Computed values

| crystal | symmetry | theory | remark | E_f [eV atom⁻¹] | measured |
|---|---|---|---|---|---|
| Sr2GeN2F2 | P-3m1 | DFT (LDA) | doubtful: it includes the strain energy of another functional's geometry | -1.99 | - |
| ScPt₆In | P4/mmm | BEEF-vdW | - | -0.71 | - |
| RbLi₂TeF | P4/mmm | hybrid DFT (HSE06) | - | -1.52 | - |
| ordered SiTe₀.₅S₁.₅ | Cm | r2SCAN+D4 | - | -0.60 | - |
| GaAlTe₂Se | Cc | hybrid DFT (HSE06) | - | -0.61 | - |
| Au3Zn | P63/mmc | hybrid DFT (HSE06) | - | -0.15 | - |
| LaPt₂Au | P4/mmm | PET-OMAD-S (machine-learned potential) | - | -0.65 | - |
| Li₂ReBr₂Cl₄ | P-1 | r2SCAN+rVV10 | not the ground state | -1.40 | - |
| GaAl₃Sb₂As₂ | Pmm2 | PET-MAD-S 1.6 (machine-learned potential) | - | -0.38 | - |
| Y₃IrPd₂Al₃ | P-62m | DFT (r2SCAN) | - | -0.95 | - |
| CuSO4 | I-4 | RPA@r2SCAN | - | -1.20 | CuSO4 (chalcocyanite, Pnma): formation enthalpy -184.36 kcal/mol, or -1.3324 eV/atom |
| LaNiZnGe₂ | I-4m2 | SevenNet-l3i5 (machine-learned potential) | - | -0.61 | - |
| ordered InP₀.₅As₀.₅ | C2/m | PBEsol+D3(BJ) | doubtful: it includes the strain energy of another functional's geometry | -0.01 | - |
| CoGeSi | P2₁/m | AM05 | - | -0.32 | - |
| SbAsSe3 | C2/m | r2SCAN+rVV10 | doubtful: it includes the strain energy of another functional's geometry | -0.18 | - |
| Ti₃PbB | Pm-3m | PET-OMat-S (machine-learned potential) | - | -0.34 | - |
| TlMgRhI₆ | P312 | DFT (r2SCAN) | - | -0.85 | - |
| La3Hf2ScGa6 | Cmmm | vdW-DF2 | - | -0.37 | - |
| Pd₃In₂S₂ | R-3m | DFT (r2SCAN) | - | -0.56 | - |
| In₂NSb | Pmc2₁ | PBEsol+D3(BJ) | - | 0.15 | - |
| Rh2Ga2Ge | P-3m1 | hybrid DFT (HSE06) | - | -0.66 | - |
| SnAs₃ | Pmm2 | vdW-DF3-opt2 | - | 0.00 | - |
| La3Ag2Al | P-3m1 | PET-OMAD-S (machine-learned potential) | - | -0.36 | - |
| Cu₃Ni | Pmm2 | MACE-MPA-0 (machine-learned potential) | - | 0.02 | - |